Calculated properties

Crystal  Space group  System  Functional  Remark  Result
RhMnBaP2  I-4m2  neutral P vacancy (V_P), 25-atom cell, μi = μi(pure element)  r2SCAN  doubtful: it includes the strain energy of another functional's geometry  defect formation energy 1.84 eV
Ti4GeN2  Cmcm  Sn incorporated on the Ge sublattice (Sn_Ge), substitution level 1/6  HSE06  -  substitution energy 1.59 eV
Sc2Hf2Co3  R-3m  Zr substituting for Sc, 1 in 8  HSE06  -  density of states within about 0.4 eV of the Fermi level 0.270 states/eV per atom
HgCd3S3Se  R3m  Al incorporated on the Hg sublattice (Al_Hg), substitution level 1/4  r2SCAN  -  substitution energy -1.42 eV
WTi2ZrN2  Amm2  (010) face, 3.5-Å-thick slab  LDA  doubtful: it includes the strain energy of another functional's geometry  surface energy 2.68 J/m²
VMgO3  Cmcm  (010) face, 10.1-Å-thick slab  LDA  -  largest spin moment on one atom 1.131 μB
Sn2CaSb  P4/mmm  -  vdW-DF3-opt2  -  density of states within about 0.4 eV of the Fermi level 0.515 states/eV per atom
Zn2SrK2S4  C2/m  neutral Sr interstitial (Sr_i), simulation box of 27 atoms  r2SCAN  -  largest shift of a host atom 2.946 Å
Al3Ni2CoZr2Hf  Amm2  -  r2SCAN  -  volume 15.6 Å³ per atom
MnTa2F12  -  sheet  HSEsol  -  ionization potential 9.15 eV
GaNi4Ta  C2/m  -  MACE-MPA-0 (machine-learned potential)  -  volume 12.5 Å³ per atom
Ga2InP2As  Imm2  -  GFN1-xTB (tight binding)  -  shear modulus (Hill average) 31.29 GPa; Young's modulus (Hill average) 81.39 GPa; Poisson's ratio (Hill average) 0.300; longitudinal speed of sound in a polycrystal 4.906 km/s; transverse speed of sound in a polycrystal 2.620 km/s; elastic Debye temperature 303.1 K